Ag₂NiSn (Pmn2₁) by r2SCAN meta-GGA => N(E) within ~0.2 eV of EF 0.435 states/eV per atom
SnPtS2Se2 (P3m1), neutral Pt-on-Se antisite (next to 3 Pt), 24-atom cell, from the pure elements by rev-vdW-DF2 => E_f 1.0 eV
AlInN₂ (P3m1) by PET-MAD-S 1.6 (machine-learned potential) => cell volume per atom 13 Å³ per atom
Na₂PtH₆ (110) surface (Fm3̄m), 10.2 Å thick film by r2SCAN meta-GGA => surface energy per unit area 0.3 J m⁻²
VS₂ (P3̄m1), 2D slab, 4-layer-thick film by DFT-LDA => N(E) within ~0.2 eV of EF 0.685 states/eV per atom
SnPbSSe, neutral Sn-on-Pb antisite in a sheet, 36-atom cell by DFT-LDA => out-of-plane distance between the outermost atoms 2.818 angstrom, mean outward displacement of first-shell atoms from the defect site -0.042 angstrom, max. displacement of host atoms 0.059 angstrom
Co₃NiSi₈ (Cmmm), neutral nickel antisite on the cobalt site (site 1 of 2), 24 atoms per supercell by RPBE => N(E) within ~0.4 eV of EF 0.217 states/eV per atom
MgZnO2 (Pmn21), (100) surface, 8.3 Å film by DFT (PBE) => valence band maximum below the vacuum level 5.8 eV
GeWO₅ (Pmc2₁) by DFT (PBE) => mass per unit volume 5.370 g cm⁻³, average nearest-neighbor distance ⟨dNN⟩ 1.805 angstrom, a-axis length 3.363 angstrom, b-axis lattice constant 6.546 angstrom, lattice parameter c 9.451 angstrom, average bond length from Ge to its 5 closest atoms 1.900 angstrom
In₂BAlN₄ (100) surface (I4̄), 11.4 Å thick film by DFT (PBEsol) => electron affinity 4.7 eV
rock-salt PbSe by r2SCAN meta-GGA (remark: doubtful: it includes the strain energy of another functional's geometry) => ΔEf -0.7 eV per atom; vs measured: formation enthalpy -23.9 kcal/mol (298 K)
Na₂Te (010) surface (Pnma), 4.8 Å thick film by PBE0@PBE => valence band maximum below the vacuum level 4.7 eV
RbKBrI (P4/mmm), (110) surface, 10.6 Å film by DFT (PBE) => average nearest-neighbor distance ⟨dNN⟩ 3.499 angstrom, slab thickness between the outermost nuclei 7.247 angstrom, shortest nearest-neighbor distance 3.439 angstrom
AuZn (101̄0) surface (P6₃/mmc), 3.4 Å thick film by rev-vdW-DF2 => N(E) within ~0.2 eV of EF 0.361 states/eV per atom
alpha-GeSe (Pnma), sheet, 2 layers by DFT-LDA => cleavage energy 0.5 J m⁻²
HgGeN2 (P3m1) by DFT (PBEsol) => N(E) within ~0.4 eV of EF 0.167 states/eV per atom